Simulation summary

Task: estimate the HSE06 result for Mg_Hf-Ta_Hf in ferroelectric orthorhombic HfO2 (lowest-energy structure taken separately for each charge) (remark: not checked against measurements).
Answer: formation energy change ΔE_form at the VBM for defect charge -1 and a -1.5% hydrostatic change in cell volume -42 meV, formation energy change ΔE_form at the VBM for defect charge -1 and a +1.5% hydrostatic change in cell volume 28 meV, E_form(ε_biax = -2%) − E_form(ε_biax = 0), (001) plane, q = -1, EF = EV -189 meV, E_form(ε_biax = +2%) − E_form(ε_biax = 0), (001) plane, q = -1, EF = EV 34 meV, change in defect formation energy at -1% strain under uniaxial stress along [100], charge state -1, Fermi level at the VBM -34 meV and change in defect formation energy at +1% strain under uniaxial stress along [100], charge state -1, Fermi level at the VBM 20 meV

Q: What does HSE06 ΔSCF on r²SCAN+rVV10 geometries give for a C atom (bonded to 3 H and C; 3.6 Å above the adsorbate-free surface's top heavy atom) of intact adsorbed AlEt3 on dried non-crystalline SiO2 with strained, surface-exposed Si and free OH at an areal density of 1.4 nm⁻² (0.69 nm⁻² coverage) (remark: not checked against measurements; one small patch, and a learned potential made the glass; the surface is metastable, as it has a lower form; at best metastable, as a reacted form is lower)?
A: The C 1s binding energy shift relative to C bonded to 3 H and C in gas-phase AlEt3 is -0.81 eV.